First-principles data

Within r²SCAN, Ta$_{5}$Se$_{8}$ (space group C2/m, No. 12) is found to have a ⟨V$_{Bader}$⟩(Ta) of 14.5 Å3 and a ⟨V$_{Bader}$⟩(Se) of 25.5 Å3.

Within r²SCAN, AlB2-type U$_{2}$Ti is found to have an optical reflectivity R at 450 nm of 68 %, an optical reflectivity R at 550 nm of 67 %, an optical reflectivity R at 633 nm of 67 % and an optical reflectivity R at 650 nm of 67 %.

Within r2SCAN+rVV10, C$_{14}$H$_{8}$CuF$_{4}$O$_{5}$ (space group P$\bar{1}$, No. 2) is found to have an enthalpy of formation of -0.57 eV atom⁻¹.

CaZn2GaAl (space group Imm2) was studied in r²SCAN, where its ⟨V$_{Bader}$⟩(Ca) equals 14.3 Å3, its ⟨V$_{Bader}$⟩(Zn) equals 20.4 Å3, its ⟨V$_{Bader}$⟩(Ga) equals 25.6 Å3 and its ⟨V$_{Bader}$⟩(Al) equals 13.4 Å3.

CsSn (space group I41/acd) was studied in r2SCAN shifted to the HSE06 gap, where its calculated blueshift of the absorption onset from the bandgap equals 0.16 eV, its direct absorption onset at α = 10 μm⁻¹ equals 1.73 eV, its direct absorption coefficient at 589 nm equals 25 per μm and its photovoltaic efficiency limit of a 0.5 μm film from direct optical transitions equals 29.1 %.

Within r²SCAN, MgPd$_{2}$Ga$_{2}$ (space group P4/mbm, No. 127) is found to have a L* (CIELAB colour) of 82, a redness (a*) of -2, a CIELAB yellow-blue coordinate b* of 7 and a chroma C* of 7.

Within r2SCAN+rVV10, Cs4La3USe8 (space group R-3m, no. 166) is found to have a ⟨V$_{Bader}$⟩(Cs) of 39.0 Å3, a ⟨V$_{Bader}$⟩(La) of 22.6 Å3, a ⟨V$_{Bader}$⟩(U) of 23.4 Å3 and a ⟨V$_{Bader}$⟩(Se) of 39.9 Å3.

Ti$_{3}$ZnC (space group C2/m, No. 12) was studied in r²SCAN, where its imaginary part of the interband dielectric function at 0.5 eV equals 47, its imaginary part of the interband dielectric function at 0.75 eV equals 40, its imaginary part of the interband dielectric function at 1 eV equals 35, its imaginary part of the interband dielectric function at 1.25 eV equals 26, its imaginary part of the interband dielectric function at 1.5 eV equals 22 and its imaginary part of the interband dielectric function at 2 eV equals 19.